First-principles data

r²SCAN+rVV10 run on m-hafnium dioxide finished: density = 10.21 g/cm³, energy above competing phases = -401 meV/atom, cohesive energy = 7.99 eV/atom; vs lab value: density 10.108 g/cm³ (monoclinic, baddeleyite type, 298 K, X-ray density), cohesive energy 7.81 eV per atom (monoclinic, atomization enthalpy at 298 K, thermochemical cycle)
r2SCAN run on Hf₂GeAs₃ in P-4m2 finished: density = 9.74 g/cm³, energy above competing phases = 20 meV/atom, cohesive energy = 4.99 eV/atom, states at Fermi level = 0.31 per eV per atom
r2SCAN run on GaAlP2 in P-4m2 finished: density = 3.23 g/cm³, energy above competing phases = 4 meV/atom, cohesive energy = 3.94 eV/atom
r2SCAN run on Mn₅ZnGa₄ in P4/mmm finished: density = 7.30 g/cm³, energy above competing phases = 11 meV/atom, cohesive energy = 3.10 eV/atom, states at Fermi level = 0.47 per eV per atom
r2SCAN run on Cs2Pt3Se4 in Fmmm finished: density = 7.19 g/cm³, energy above competing phases = -18 meV/atom, cohesive energy = 4.01 eV/atom
r²SCAN+rVV10 run on Ag₂CdSnS₄ in Pm finished: density = 4.90 g/cm³, energy above competing phases = 74 meV/atom, cohesive energy = 3.30 eV/atom, states at Fermi level = 0.01 per eV per atom; vs lab value: Ag2CdSnS4 (orthorhombic): density 4.9521 g/cm³ (X-ray density)
r2SCAN run on Nb6Cu7 in R-3m finished: density = 8.87 g/cm³, energy above competing phases = 36 meV/atom, cohesive energy = 5.05 eV/atom, states at Fermi level = 0.73 per eV per atom
r2SCAN run on Ir4AgB3 in Pmmm finished: density = 15.79 g/cm³, cohesive energy = 6.44 eV/atom, states at Fermi level = 0.327 per eV per atom
r2SCAN run on Ta₂GaB in P6₃/mmc finished: density = 12.38 g/cm³, cohesive energy = 6.78 eV/atom, states at Fermi level = 0.211 per eV per atom
HSE06 run on Cu₁₆Cd₇BeSi₈S₃₂ in Cm finished: density = 4.15 g/cm³, energy above competing phases = 10 meV/atom
r2SCAN run on Zr3C2H in P-3m1 finished: density = 6.37 g/cm³, energy above competing phases = 79 meV/atom, cohesive energy = 6.62 eV/atom, states at Fermi level = 0.38 per eV per atom
r²SCAN+D4 run on Ge₃TeSe₂ in P3m1 finished: density = 5.63 g/cm³, energy above competing phases = 49 meV/atom